DFT results

LuAl [Pbcm, orthorhombic], r2SCAN-optimized geometry with lattice parameters c < a < b; r2SCAN meta-GGA; specific Sharvin conductance, (111) plane 0.351 ×10¹⁵ S/m²
Al3Ni [Pnma, orthorhombic]; LAK (remark: not checked against measurements); specific Sharvin conductance, (001) plane 0.474 ×10¹⁵ S/m²; specific Sharvin conductance, (100) plane 0.426 ×10¹⁵ S/m²; specific Sharvin conductance, (010) plane 0.537 ×10¹⁵ S/m²; specific Sharvin conductance, (110) plane 0.492 ×10¹⁵ S/m²; specific Sharvin conductance, (101) plane 0.457 ×10¹⁵ S/m²; specific Sharvin conductance, (011) plane 0.488 ×10¹⁵ S/m²
CaPd5 [P6/mmm, hexagonal], r2SCAN-relaxed structure; HSE06 hybrid DFT; specific Sharvin conductance, (0001) plane 0.848 ×10¹⁵ S/m²; specific Sharvin conductance, (10-10) plane 0.577 ×10¹⁵ S/m²; specific Sharvin conductance, (11-20) plane 0.582 ×10¹⁵ S/m²; specific Sharvin conductance, (10-11) plane 0.809 ×10¹⁵ S/m²
α-WB [I41/amd], r2SCAN structure; LAK; specific Sharvin conductance, (001) plane 0.561 ×10¹⁵ S/m²; specific Sharvin conductance, (100) plane 0.789 ×10¹⁵ S/m²; specific Sharvin conductance, (110) plane 0.761 ×10¹⁵ S/m²; specific Sharvin conductance, (101) plane 0.784 ×10¹⁵ S/m²; specific Sharvin conductance, (111) plane 0.759 ×10¹⁵ S/m²
C54-TiSi2, a < b < c; LAK (remark: not checked against measurements); specific Sharvin conductance, (001) plane 0.539 ×10¹⁵ S/m²; specific Sharvin conductance, (100) plane 0.676 ×10¹⁵ S/m²; specific Sharvin conductance, (010) plane 0.598 ×10¹⁵ S/m²; specific Sharvin conductance, (110) plane 0.660 ×10¹⁵ S/m²; specific Sharvin conductance, (101) plane 0.649 ×10¹⁵ S/m²; specific Sharvin conductance, (011) plane 0.617 ×10¹⁵ S/m²
LiSr2Ge3 [Fmmm], r2SCAN structure, axes a < b < c; r2SCAN meta-GGA; specific Sharvin conductance, (111) plane 0.0856 ×10¹⁵ S/m²
LuNiAl4 [Cmcm, orthorhombic], relaxed using the r2SCAN functional, a the shortest axis and b the longest; r2SCAN + spin-orbit coupling; specific Sharvin conductance, (001) plane 0.492 ×10¹⁵ S/m²; specific Sharvin conductance, (100) plane 0.550 ×10¹⁵ S/m²; specific Sharvin conductance, (010) plane 0.284 ×10¹⁵ S/m²; specific Sharvin conductance, (110) plane 0.537 ×10¹⁵ S/m²; specific Sharvin conductance, (101) plane 0.545 ×10¹⁵ S/m²; specific Sharvin conductance, (011) plane 0.461 ×10¹⁵ S/m²
PdAl [P213, cubic]; RPBE (remark: not checked against measurements); specific Sharvin conductance, (001) plane 0.425 ×10¹⁵ S/m²; specific Sharvin conductance, (110) plane 0.410 ×10¹⁵ S/m²; specific Sharvin conductance, (111) plane 0.425 ×10¹⁵ S/m²; mean ballistic G/A, averaged over all planes 0.421 ×10¹⁵ S/m²
BaRu2P2 [I4/mmm, tetragonal], r2SCAN-relaxed structure; HSE06 hybrid DFT; specific Sharvin conductance, (001) plane 0.219 ×10¹⁵ S/m²; specific Sharvin conductance, (100) plane 0.285 ×10¹⁵ S/m²; specific Sharvin conductance, (110) plane 0.278 ×10¹⁵ S/m²; specific Sharvin conductance, (101) plane 0.287 ×10¹⁵ S/m²; specific Sharvin conductance, (111) plane 0.279 ×10¹⁵ S/m²
ScAuGe [P63mc, hexagonal], r2SCAN-relaxed structure; LAK; specific Sharvin conductance, (0001) plane 0.0468 ×10¹⁵ S/m²; specific Sharvin conductance, (10-10) plane 0.0511 ×10¹⁵ S/m²; specific Sharvin conductance, (11-20) plane 0.0505 ×10¹⁵ S/m²; specific Sharvin conductance, (10-11) plane 0.0511 ×10¹⁵ S/m²
SrCu2Si2 [I4/mmm]; r2SCAN meta-GGA (remark: not checked against measurements); specific Sharvin conductance, (001) plane 0.665 ×10¹⁵ S/m²; specific Sharvin conductance, (100) plane 0.568 ×10¹⁵ S/m²; specific Sharvin conductance, (110) plane 0.552 ×10¹⁵ S/m²; specific Sharvin conductance, (101) plane 0.587 ×10¹⁵ S/m²; specific Sharvin conductance, (111) plane 0.563 ×10¹⁵ S/m²; mean ballistic G/A, averaged over all planes 0.600 ×10¹⁵ S/m²
Rh5Si3 [Pbam], r2SCAN structure, axes c < a < b; GGA-PBEsol; specific Sharvin conductance, (001) plane 0.439 ×10¹⁵ S/m²; specific Sharvin conductance, (100) plane 0.436 ×10¹⁵ S/m²; specific Sharvin conductance, (010) plane 0.318 ×10¹⁵ S/m²; specific Sharvin conductance, (110) plane 0.407 ×10¹⁵ S/m²; specific Sharvin conductance, (101) plane 0.433 ×10¹⁵ S/m²; specific Sharvin conductance, (011) plane 0.430 ×10¹⁵ S/m²
LaPd2Ga [Pnma], r2SCAN structure, axes c < b < a; GGA-PBEsol; specific Sharvin conductance, (001) plane 0.276 ×10¹⁵ S/m²; specific Sharvin conductance, (100) plane 0.275 ×10¹⁵ S/m²; specific Sharvin conductance, (010) plane 0.335 ×10¹⁵ S/m²; specific Sharvin conductance, (110) plane 0.315 ×10¹⁵ S/m²; specific Sharvin conductance, (101) plane 0.281 ×10¹⁵ S/m²; specific Sharvin conductance, (011) plane 0.307 ×10¹⁵ S/m²
Ru, r2SCAN-relaxed structure; LAK; specific Sharvin conductance, (0001) plane 1.69 ×10¹⁵ S/m²; specific Sharvin conductance, (10-10) plane 1.42 ×10¹⁵ S/m²; specific Sharvin conductance, (11-20) plane 1.48 ×10¹⁵ S/m²; specific Sharvin conductance, (10-11) plane 1.63 ×10¹⁵ S/m²
Lu2Au [Pnma, orthorhombic], r²SCAN meta-GGA geometry, axes labelled c, a, b from longest to shortest; GGA-PBEsol; specific Sharvin conductance, (111) plane 0.271 ×10¹⁵ S/m²
MoSi2-type Au2Al [I4/mmm, tetragonal], r2SCAN-relaxed structure; r2SCAN + spin-orbit coupling (remark: the lattice has imaginary phonons at 295 K in one or more functionals); specific Sharvin conductance, (001) plane 0.568 ×10¹⁵ S/m²; specific Sharvin conductance, (100) plane 0.714 ×10¹⁵ S/m²; specific Sharvin conductance, (110) plane 0.719 ×10¹⁵ S/m²; specific Sharvin conductance, (101) plane 0.692 ×10¹⁵ S/m²; specific Sharvin conductance, (111) plane 0.709 ×10¹⁵ S/m²
V3PN [Cmcm]; TASK (remark: not checked against measurements); specific Sharvin conductance, (001) plane 0.701 ×10¹⁵ S/m²; specific Sharvin conductance, (100) plane 0.718 ×10¹⁵ S/m²; specific Sharvin conductance, (010) plane 0.514 ×10¹⁵ S/m²; specific Sharvin conductance, (110) plane 0.695 ×10¹⁵ S/m²; specific Sharvin conductance, (101) plane 0.723 ×10¹⁵ S/m²; specific Sharvin conductance, (011) plane 0.643 ×10¹⁵ S/m²
polarite (PdBi), r²SCAN meta-GGA geometry, axes labelled c, a, b from longest to shortest; HSE06 hybrid DFT; specific Sharvin conductance, (001) plane 0.481 ×10¹⁵ S/m²; specific Sharvin conductance, (100) plane 0.498 ×10¹⁵ S/m²; specific Sharvin conductance, (010) plane 0.492 ×10¹⁵ S/m²; specific Sharvin conductance, (110) plane 0.526 ×10¹⁵ S/m²; specific Sharvin conductance, (101) plane 0.491 ×10¹⁵ S/m²; specific Sharvin conductance, (011) plane 0.506 ×10¹⁵ S/m²
Hg2Cd [I4/mmm], r2SCAN structure; LAK (remark: the lattice has imaginary phonons at 295 K in one or more functionals); specific Sharvin conductance, (001) plane 0.711 ×10¹⁵ S/m²; specific Sharvin conductance, (100) plane 0.573 ×10¹⁵ S/m²; specific Sharvin conductance, (110) plane 0.576 ×10¹⁵ S/m²; specific Sharvin conductance, (101) plane 0.625 ×10¹⁵ S/m²; specific Sharvin conductance, (111) plane 0.604 ×10¹⁵ S/m²
Pd2Tl [Pnma, orthorhombic], r²SCAN meta-GGA geometry, axes labelled c, a, b from longest to shortest; r2SCAN + spin-orbit coupling; specific Sharvin conductance, (111) plane 0.507 ×10¹⁵ S/m²
La3Pd4Ge4 [Immm], r2SCAN structure, axes a < b < c; LAK; specific Sharvin conductance, (111) plane 0.458 ×10¹⁵ S/m²
Ta2V3Si [P63/mmc, hexagonal], r2SCAN-relaxed structure; r2SCAN meta-GGA; specific Sharvin conductance, (0001) plane 0.698 ×10¹⁵ S/m²; specific Sharvin conductance, (10-10) plane 0.525 ×10¹⁵ S/m²; specific Sharvin conductance, (11-20) plane 0.537 ×10¹⁵ S/m²; specific Sharvin conductance, (10-11) plane 0.590 ×10¹⁵ S/m²
NaSnS2 [R-3m, rhombohedral], r2SCAN-relaxed structure; r2SCAN meta-GGA (remark: the lattice has imaginary phonons at 295 K in one or more functionals); specific Sharvin conductance, (0001) plane 0.255 ×10¹⁵ S/m²; specific Sharvin conductance, (10-10) plane 0.416 ×10¹⁵ S/m²; specific Sharvin conductance, (11-20) plane 0.419 ×10¹⁵ S/m²; specific Sharvin conductance, (10-11) plane 0.409 ×10¹⁵ S/m²
Zr3Al3C5 [P63/mmc, hexagonal], r2SCAN-relaxed structure; HSE06 hybrid DFT; specific Sharvin conductance, (0001) plane 0.0321 ×10¹⁵ S/m²; specific Sharvin conductance, (10-10) plane 0.283 ×10¹⁵ S/m²; specific Sharvin conductance, (11-20) plane 0.284 ×10¹⁵ S/m²; specific Sharvin conductance, (10-11) plane 0.281 ×10¹⁵ S/m²
Ti2InC [P63/mmc, hexagonal]; r2SCAN + spin-orbit coupling (remark: not checked against measurements); specific Sharvin conductance, (0001) plane 0.140 ×10¹⁵ S/m²; specific Sharvin conductance, (10-10) plane 0.465 ×10¹⁵ S/m²; specific Sharvin conductance, (11-20) plane 0.436 ×10¹⁵ S/m²; specific Sharvin conductance, (10-11) plane 0.460 ×10¹⁵ S/m²; mean ballistic G/A, averaged over all planes 0.378 ×10¹⁵ S/m²
Sc3P [Pnma, orthorhombic], r2SCAN-optimized geometry with lattice parameters c < a < b; r2SCAN meta-GGA; specific Sharvin conductance, (111) plane 0.122 ×10¹⁵ S/m²
NbRh [P2/m, monoclinic]; TASK (remark: not checked against measurements; the lattice has imaginary phonons at 295 K in one or more functionals); specific Sharvin conductance, (111) plane 1.03 ×10¹⁵ S/m²; mean ballistic G/A, averaged over all planes 0.968 ×10¹⁵ S/m²
Heusler LiAg2In, r2SCAN-relaxed structure; r2SCAN meta-GGA; specific Sharvin conductance, (001) plane 0.801 ×10¹⁵ S/m²; specific Sharvin conductance, (110) plane 0.771 ×10¹⁵ S/m²; specific Sharvin conductance, (111) plane 0.798 ×10¹⁵ S/m²
CrB-type SrGe, r2SCAN-optimized geometry with lattice parameters c < a < b; r2SCAN meta-GGA; specific Sharvin conductance, (001) plane 0.241 ×10¹⁵ S/m²; specific Sharvin conductance, (100) plane 0.168 ×10¹⁵ S/m²; specific Sharvin conductance, (010) plane 0.0989 ×10¹⁵ S/m²; specific Sharvin conductance, (110) plane 0.165 ×10¹⁵ S/m²; specific Sharvin conductance, (101) plane 0.220 ×10¹⁵ S/m²; specific Sharvin conductance, (011) plane 0.229 ×10¹⁵ S/m²
LaRh3 [R-3m, rhombohedral], r2SCAN-relaxed structure; r2SCAN meta-GGA; specific Sharvin conductance, (0001) plane 0.527 ×10¹⁵ S/m²; specific Sharvin conductance, (10-10) plane 0.625 ×10¹⁵ S/m²; specific Sharvin conductance, (11-20) plane 0.641 ×10¹⁵ S/m²; specific Sharvin conductance, (10-11) plane 0.621 ×10¹⁵ S/m²
Cu2SnTe3 [Imm2, orthorhombic], relaxed using the r2SCAN functional, a the shortest axis and b the longest; r2SCAN + spin-orbit coupling (remark: without dispersion, so weakly bound layers or chains may lie too far apart; its Fermi surface is small, so slight doping could change this greatly; it has a gap, or nearly one, in some functional, so may be no metal); specific Sharvin conductance, (111) plane 0.0377 ×10¹⁵ S/m²
LiNi2Si [Fm-3m], r2SCAN structure; r2SCAN meta-GGA; specific Sharvin conductance, (001) plane 1.14 ×10¹⁵ S/m²; specific Sharvin conductance, (110) plane 1.19 ×10¹⁵ S/m²; specific Sharvin conductance, (111) plane 1.23 ×10¹⁵ S/m²